First-principles data

* bare monoclinic-phase HfO2 (-111) substrate, N atom (bonded to 2 C, and to Hf of the surface) of intact adsorbed pyridine, coverage 0.76 per nm²: PBEsol ΔSCF on r2SCAN+rVV10 geometries (remark: not checked against measurements) core-level N 1s binding-energy shift (relative to N bonded to 2 C in gaseous pyridine) 0.67 eV
* Si2N2O (Cmc21), interstitial H (H_{i}), charge 0, spin 1/2, about Cs symmetry, nucleus: Si with 1 O at 1.62 Å and 3 N at 1.72 to 1.73 Å, 3.32 Å from the atom with the most spin, mean of 2 alike: DD-PBE0 on HSE06 geometries (remark: this charge is never the stable one) Voronoi spin population of the atom 0.000 electrons